Simulation summary

Q: What does rev-vdW-DF2 give for Mo(CH3NCH2)(N(CH3)2) adsorbed on Si-terminated tetragonal MoSi2(112)?
A: The shortest Mo-Si distance (adsorbate Mo, surface Si) is 2.49 Å, the minimum Mo(ads)-Mo(surf) bond distance is 3.14 Å, the shortest N-Si distance (adsorbate N, surface Si) is 1.83 Å, the Mo–C bond length in the adsorbate is 2.21 Å, the maximum Mo–N bond distance in the adsorbate is 2.34 Å and the maximum C–N bond distance in the adsorbate is 1.48 Å.